- a free-standing (111) film of 6 cation layers cut from cubic (fluorite, Fm-3m) CeO2, 1×2 cell, bare, doped with 2 Gd for Ce and 1 O vacancy per 102 Å² cell, dopants in the second cation layer: r2SCAN on r2SCAN+rVV10 geometries (remark: not checked against measurements) solution energy (taking up bixbyite Gd2O3 and giving off fluorite CeO2) 0.134 eV per Gd, vacuum-level offset of the doped film minus that of the undoped film (dopant-side face relative to the opposite face) -0.43 eV
- free-standing (001) slab of monoclinic (P21/c) ZrO2 with 6 cation layers, bare 2×1 supercell of 54 Å² with 2 Gd substituting for Zr and 1 O vacancy, dopants in cation layer 2 from the surface: PBEsol on r2SCAN+rVV10 geometries (remark: not checked against measurements; includes a lasting rearrangement of the host) solution energy relative to bixbyite Gd2O3 and monoclinic ZrO2 -0.163 eV per Gd, vacuum-level offset of the doped film minus that of the undoped film (dopant-side face relative to the opposite face) -0.49 eV
- free-standing (-111) slab of monoclinic (P21/c) HfO2 with 6 cation layers, adsorbate 2 H2O on each face, 2 Gd on Hf site(s) and 1 O vacancy per 44 Å² surface cell, dopants centred in the film: r2SCAN+rVV10 (remark: not checked against measurements) solution energy relative to bixbyite Gd2O3 and monoclinic HfO2 0.811 eV per Gd
- free-standing Hf0.5Zr0.5O2 slab (parent phase: polar orthorhombic Pca21, orientation: (111), cation layers: 6), polar axis c, Hf and Zr in alternate planes, with 1 × (OH⁻ added on the positive face and H⁺ added on the negative face), doped with 2 Gd for Hf and 1 O vacancy per 45 Å² cell, dopants in the outermost cation layer at the polarization's negative face: LDA on r2SCAN+rVV10 geometries (remark: not checked against measurements; includes a lasting rearrangement of the host) solution energy relative to bixbyite Gd2O3 and monoclinic HfO2 -0.624 eV per Gd